Calculated properties

Calculations on alpha-beryllium chloride with r2SCAN+D3(BJ) yield a min. optical phonon freq. at Γ (imag. as negative) of 78.66 cm-1.
With r²SCAN, we obtain for 21R-silicon carbide an E_f of -0.4 eV/atom. As measured, SiC (phase not stated) has a formation enthalpy of -15 kcal/mol (298 K).